Simulation summary

When monoclinic HfSnS2Se2 [Cm] is calculated with DFT (PBEsol), the a is 12.81 Å, the length of lattice vector b is 7.480 Å, the lattice parameter c is 7.322 Å, the density ρ is 5.911 g/cm^3, the mean nearest-neighbor separation is 2.579 Å and the angle between the a and c axes of the conventional cell is 123.7 degrees.

We ran DFT (PBEsol) on ZrPtCo2Si4 [Pm] (at 8 GPa) and found that its DOS near EF (about ±0.2 eV) is 0.422 states/eV per atom.

When triclinic FeNi2As2O9 [P1] is calculated with DFT (r2SCAN), the magnetic moment per atom is 0.00 μ_B/atom.

We ran r2SCAN+rVV10 on Mo2STe3 [Imm2] (+1% biaxial strain in the (010) plane) and found that its direction-averaged hole mass mh (harmonic mean) is 1.278 m₀, its energy difference ΔE with respect to the unstrained lattice is 2.418 meV/atom and its average in-plane stress (tensile positive) is 1.701 GPa.

We ran DFT (PBEsol) on tetragonal Ba2HfZrO6 [P4/mmm] and found that its V/N is 14.4 Å³/atom.

We ran DFT (PBEsol) on tetragonal La2NiZnSb4 [P-4m2] and found that its V/N is 24.1 Å³/atom.

We ran DFT (PBE) on NbSiC2 [P3m1] and found that its V/N is 12.4 Å³/atom.

We ran DFT (PBEsol) on tetragonal La2GaAlO6 [P4/mmm] (at a pressure of 7.5 GPa) and found that its electron effective mass m* is 0.51 m₀.